{"compound": "cubic GeTe", "space_group": "Fm-3m", "system": "temperature: 1200", "method": "PET-MAD, by heating in classical dynamics", "temperature of the first symmetry change of the time-averaged structure in molecular dynamics with a universal interatomic potential [K]": 112}